DFT results

At the r²SCAN with HSE06 band edges level, Ru substituting for Si in orthorhombic Si₂CN₄ (space group Aea2) (remark: such peaks were too low in GaN) shows an emission peak if radiative (hole capture at charge -1) of 1.92 eV.
At the r²SCAN with HSE06 band edges level, Sn substituting for Al in normal spinel MgAl₂O₄ (remark: such peaks were too low in GaN; this method missed its lab check on levels) shows an emission peak if radiative (hole capture at charge -1) of 3.73 eV.
According to r²SCAN with HSE06 band edges, interstitial Fe in ceria (CeO₂) (remark: a lower state may be missing; such peaks were too low in GaN) has an emission peak if radiative (hole capture at charge +1) of 1.47 eV.
According to r²SCAN with HSE06 band edges, W substituting for Zn in cubic Zn₄SeS₃ (space group P-43m) (an ordered alloy) (remark: such peaks were too low in GaN) has an emission peak if radiative (hole capture at charge +1) of 1.01 eV.
According to r²SCAN with HSE06 band edges, a Ce substitutional in diamond-cubic Ge (space group Fd-3m) (remark: an unsure finite-size correction; not converged with the cell's size; such peaks were too low in GaN; this method missed its lab check on levels) has an emission peak if radiative (electron capture at charge +1) of 0.45 eV.
At the r²SCAN with HSE06 band edges level, Fe on Nb's site in ferroelectric LiNbO3 (space group R3c) (remark: such peaks were too low in GaN; this method missed its lab check on levels) shows an emission peak if radiative (electron capture at charge 0) of 1.68 eV.
At the r²SCAN with HSE06 band edges level, vanadium (V, which isn't a vacancy) on Ga's site in GaAl3P4 (space group P-43m) (an ordered alloy) (remark: such peaks were too low in GaN; this method missed its lab check on levels) shows an emission peak if radiative (electron capture at charge +1) of 1.81 eV.
At the r²SCAN with HSE06 band edges level, Ru substituting for Ba in rhombohedral BaTiO₃ (remark: such peaks were too low in GaN) shows an emission peak if radiative (hole capture at charge +1) of 1.07 eV.